Computed values

Task: estimate the DFT (r2SCAN) result for ZnHg4Se2Te3 (Cm, monoclinic).
Answer: formation energy -0.29 eV/atom